Simulation summary

According to HSE06 + Boltzmann transport with a constant mean free path, Mo$_{5}$As$_{4}$ (I4/m, No. 87) (r2SCAN-optimized geometry) (remark: the same calculation in r2SCAN missed its lab check; a component's sign depends on the scattering that is assumed; so anisotropic that a polycrystal's value can lie far from the mean) has a 295 K ordinary Hall coeff. (low field, B along a, − for electrons, + for holes) of -3.11 ×10⁻¹⁰ m³/C, an ordinary Hall coefficient R$_{0}$ in the low-field limit (T = 295 K, H ∥ c, negative for electrons) of 6.04 ×10⁻¹⁰ m³/C and a direction-averaged initial slope dρ_H/dB of the ordinary Hall resistivity at 295 K (negative if electron-like) of -0.059 ×10⁻¹⁰ m³/C.

At the transition-state theory on optB88-vdW//r2SCAN+rVV10 level, the reaction N-H* + MoCl5 → N-MoCl4* + HCl at a full inhibitor layer of CF3C2H4SH (bound by CF3C2H4SH + NH2* → C3H4SF3* + NH3; 3.4 per nm²), less one molecule per cell, on amorphous Si$_{3}$N$_{4}$ with 4.3×10¹⁴ cm⁻² NH$_{2}$ and 4.3×10¹⁴ cm⁻² NH (1.16 nm² slab cell, gas phase at 10 Pa) (remark: not checked against measurements; from a constrained structure, not a true saddle; its edge-sharing tetrahedra may be unusually reactive; one patch of a glass that a learned potential made; the reference layer relaxed to a lower form; the slab has a lower form; with estimated vibrations) shows a log10 of the net rate per site in s⁻¹ at 250 °C, ignoring competing reactions of 0.3, a log10 of the net rate per site in s⁻¹ at 400 °C, ignoring competing reactions of -0.3 and a log10 of the net rate per site in s⁻¹ at 550 °C, ignoring competing reactions of -0.6.

At the r2SCAN+rVV10 level, Mo_3 cluster on the bare buckled-dimer Si(100) surface in its p(2×2) cell (adsorption only, no surface reaction) (remark: this method missed its lab check; an atom lies within the surface; may include a change of the surface itself; rests on an intact structure that is metastable against reacting with the surface; the flat form isn't level) shows an energy of the heaped or upright form less the flat-lying form of -0.07 eV.

At the PBE0-D3(BJ)/SMD//B3LYP-D4 level, Si–Sn bond oxidation in Si(OH)$_{3}$-SnH$_{3}$ (SiGeSn cluster model) by aqueous H$_{2}$O$_{2}$ (1 M etchant, +3 explicit H2O, multi-step oxidation) (remark: this method missed its lab check; the change with temperature is unreliable) shows a lg(k/s⁻¹) per bond from Eyring theory at 80 °C and c(etchant) = 1 mol/L of 1.8.

At the HSE06-D3(BJ)//r2SCAN+rVV10 level, the etch step *Ga + *OH + HF(g) + HF(g) → *Ga-F + HF(g) + H2O(g) (HF turning OH into H2O, with a second HF as the proton's relay) on GaN(10$\bar{1}$0) surface with one OH on every surface Ga atom and one H on every surface N atom (simulation box with 0.99 nm² in-plane area) (remark: not checked against measurements; a higher saddle may lie on the way; the saddle covers only a later part of the step; the saddle covers only part of the step) shows a ΔE‡_rev (adsorbed products → TS) of 0.05 eV.

According to r2SCAN+rVV10//rev-vdW-DF2, surface-bound CH$_{2}$CCHC on PtSi (011) in the b < a < c axis setting, Si-terminated (remark: the same calculation in rev-vdW-DF2 missed its lab check) has a ΔE$_{f}$ [CH$_{4}$(g)/H$_{2}$(g) reference] of 6.08 eV.

At the r2SCAN on HSE06 geometries level, As on Si's site next to interstitial C in 4H-SiC (P63mc) (4H polytype, charge 0, spin 1/2, on the hexagonal site of Si, about Cs symmetry, nucleus: Si with 5 C at 1.91 to 2.10 Å, 1.98 Å from the atom with the most spin) (remark: the isotropic part lacks core polarization) shows a Si-29 contact hyperfine constant of 13.1 MHz and a ²⁹Si anisotropic HFCC A$_{aniso}$ (A∥ = A$_{iso}$ + 2A_aniso) of 0.66 MHz.

According to r2SCAN+rVV10, single Al atom on freestanding monolayer 1H-MoTe$_{2}$ with a V_Mo defect (adatom at its adsorption site, supercell with 62 sheet atoms) has a top filled electronic level, measured from the vacuum level on the side where the atom sits of -5.04 eV and a LUMO energy relative to the vacuum level on the atom's side of -4.56 eV.

According to HSE06 on r2SCAN+rVV10 geometries, the Ta-on-Nb substitutional defect at the 180° ferroelectric domain wall parallel to (11$\bar{2}$0) in R3c LiNbO$_{3}$ (Y-type wall, q = 0, defect at (0.5, 0.5, 0.5) in the rhombohedral cell of the paraelectric parent, 82 Å² of wall per defect) (remark: not checked against measurements) has a defect binding energy at the domain wall, where positive values favor binding of 0.050 eV and a magnitude of the energy change of the defect from one domain to the other of 0.000 eV.

According to r2SCAN on HSE06 geometries, a nearest-neighbor V$_{O}$–Sn$_{Si}$ pair in quartz (silica) (P3$_{2}$21, No. 154) (charge -1, spin 1/2, about C1 symmetry, nucleus: Si with 3 O at 1.63 to 1.64 Å, 2.7 Å from the atom with the most spin) has a N↑ − N↓ in the atom's Voronoi cell of 0.317 electrons.

At the LC-ωPBE-D3(BJ)/SMD//B3LYP-D4 level, the oxidation of the Ge-Sn bond in the GeSn cluster model GeF$_{3}$-SnH$_{3}$ by aqueous peracetic acid (1 M etchant, +3 explicit H2O, multi-step oxidation) (remark: this method missed its lab check) shows a Gibbs energy of the fourth transition state relative to the separated reactants (Sn-O forms and Sn-O breaks, 25 °C) of 40.0 kJ/mol, a Gibbs energy of the fourth intermediate relative to the separated reactants (with the bond broken and nothing in its place, 25 °C) of 37.8 kJ/mol, a Gibbs energy of the fifth transition state relative to the separated reactants (Ge-O forms and O-O breaks, 25 °C) of 109.1 kJ/mol and a ΔG of the product complex vs. separated reactants (25 °C) of -377.1 kJ mol⁻¹.

At the r2SCAN meta-GGA level, a Ga atom (bonded to 4 O; 3.88 Å from the defect) at interstitial H (charge +1; as a hydroxyl; nearest metals In at 2.5 Å, In at 2.7 Å, Ga at 3.0 Å, In at 3.2 Å and In at 3.3 Å) in In-Ga-Zn oxide (amorphous, 1:4:1 metal atomic ratio) (remark: not checked against measurements; a learned potential made the glass; without the cell's charged background, about 0.2 eV higher per unit of positive charge; with the core hole its sign may differ) shows a Ga 1s binding energy shift without final-state effects, relative to the Ga average in the defect-free film of 0.19 eV and an initial-state Ga 1s core-level binding energy shift relative to the same atom in the defect-free structure of 0.01 eV.